First-principles data

At the DFT-r2SCAN level, triclinic Cu6 Mn9 O20 [P-1, #2] (element: O) shows an average screening contribution to the O 1s shift of 0.21 eV. At the DFT-r2SCAN level, Cu3Mo2O9 [P-1] shows an average screening contribution to the O 1s shift of 1.16 eV.